Calculated properties

[rMS-RPBEl] BiS₂ (bismuth disulfide) in C2/m (remark: doubtful: it includes the strain energy of another functional's geometry): E_form = -0.13 eV per atom
[PET-MAD-S 1.6 (machine-learned potential)] Rb₂K₂ZnP₂ in R3m: B0 = 18 GPa
[DFT (PBEsol)] ZrPtIn in F-43m: softest optical mode frequency at q = 0 (negative if unstable) = 143.2 1/cm
[DFT (r2SCAN)] Sc₂In₃N₅(11-20) surface in R3m, 3.5 Å slab: CBM depth below vacuum = 2.95 eV
[r2SCAN+rVV10] NiCuAl₂(110) surface in Fm-3m, 6.2 Å slab: theoretical energy band gap = 0.00 eV
[DFT (r2SCAN)] Fe₅Ni₄ in I4/mmm, ruthenium incorporated on the iron sublattice (next to 4 Fe and 8 Ni), 1-in-15 replacement: average DOS within approximately ±0.4 eV of the Fermi level = 0.671 states/eV per atom, spin polarisation of the electronic states near the Fermi level = -53.27 %, net spin magnetisation per cell = 50.5 μ_B, maximum local spin moment = 3.072 μ_B
[DFT (LDA)] HfRuNiZn in Pmmm, Ti substituting for Hf, 25% Ti: average DOS within approximately ±0.4 eV of the Fermi level = 0.292 states/eV per atom
[DFT (r2SCAN)] TiNb5Co8Ag2 in P2/m (remark: doubtful): mixing energy relative to Ti₃Co₄Ag and Nb₃Co₄Ag in the R-3m structure = -17.48 meV per atom